Computed values

formula, space group, system, functional, remark, ΔE_sub [eV]
trigonal ordered In0.75Ga0.25N, P3m1, "substitutional sulfur on the nitrogen site (S_N) (site 4 of 4), substituted fraction x = 1/16", PBE+D3, doubtful: it includes the strain energy of another functional's geometry, 0.1
monoclinic TiWAl6, C2/m, "substitutional gallium on the aluminum site (Ga_Al) (next to 8 Al, 2 Ti and 2 W), substituted fraction x = 1/18", SevenNet-0 (machine-learned potential), doubtful: it relaxed to a cell whose proportions differ from the given one's by over 8%, 0.2
rhombohedral Si7C, R3, "substitutional aluminum on the carbon site (Al_C), substituted fraction x = 1/4", r2SCAN, -, -0.2
CsAg4Se3, P4/mmm, "Br substituting for Se (4-fold site), 1 in 12", r2SCAN, -, -1.3
β-Si3N4, P63/m, "Ge substituting for Si, 1 in 12", PBE, -, 2.6
BaPbTi2O6, I4mm, "N substituting for O (next to 1 Ti), 1 in 18", PBE, -, 5.1
monoclinic TiNbGe4, C2, "substitutional hafnium on the titanium site (Hf_Ti), substituted fraction x = 1/5", PET-OMat-S (machine-learned potential), -, -0.1
hexagonal Nb6AlSiC4, P-6m2, "substitutional boron on the carbon site (B_C) (site 2 of 2), substituted fraction x = 1/16", r2SCAN, -, 0.0
monoclinic Ta5NbN3, Cm, "substitutional oxygen on the nitrogen site (O_N) (site 2 of 2), substituted fraction x = 1/9", PBE, -, -0.3
hexagonal Na3N, P6/mmm, "substitutional oxygen on the nitrogen site (O_N), substituted fraction x = 1/8", r2SCAN, doubtful: it includes the strain energy of another functional's geometry, -4.2
CsMn2P2, I4/mmm, "K substituting for Cs, 1 in 5", LDA, doubtful: it includes the strain energy of another functional's geometry, 0.3
Al4SbP3, P-43m, "Sn substituting for Sb, 1 in 4", PBE, doubtful: it includes the strain energy of another functional's geometry, 1.8
triclinic Si, P-1, "substitutional tin (Sn_Si) (site 2 of 4), substituted fraction x = 1/32", PBEsol, doubtful: it includes the strain energy of another functional's geometry, 0.3
tetragonal LiPt3CdZn3, P-4m2, "substitutional gold on the lithium site (Au_Li), substituted fraction x = 1/4", r2SCAN+SOC, doubtful: it includes the strain energy of another functional's geometry, 1.3
defect chalcopyrite HgGa2S4, -, "substitutional zinc on the mercury site (Zn_Hg), substituted fraction x = 1/5", r2SCAN, -, -1.4
rhombohedral ordered Ba0.5Sr0.5F2, R-3m, "substitutional calcium on the strontium site (Ca_Sr), substituted fraction x = 1/4", PET-OMat-S (machine-learned potential), -, 0.3
monoclinic Ga3PAs2, Cm, "substitutional sulfur on the arsenic site (S_As) (site 1 of 4), substituted fraction x = 1/8", SevenNet-l3i5 (machine-learned potential), -, -0.3
Mg2Si, Fm-3m, "Ag substituting for Mg, 1 in 32", MACE-MPA-0 (machine-learned potential), -, 0.3
ZrTiSi4, Amm2, "Hf substituting for Ti, 1 in 5", PBEsol, -, 0.1
tetragonal PtHg2, P4/mmm, "substitutional silver on the platinum site (Ag_Pt), substituted fraction x = 1/8", r2SCAN, -, 0.6
tetragonal CuCo2S4, I4_1/amd, "substitutional gallium on the copper site (Ga_Cu), substituted fraction x = 1/4", PBE, doubtful: it includes the strain energy of another functional's geometry, -0.7
rhombohedral InAlPSb, R3m, "substitutional tin on the antimony site (Sn_Sb), substituted fraction x = 1/7", PET-MAD-S 1.6 (machine-learned potential), -, 0.9
rhombohedral Mo3CP2, R32, "substitutional oxygen on the carbon site (O_C), substituted fraction x = 1/4", LDA, doubtful: it includes the strain energy of another functional's geometry, -1.7
chalcopyrite LiInTe2, -, "substitutional tin on the indium site (Sn_In), substituted fraction x = 1/8", PBEsol, doubtful, 0.9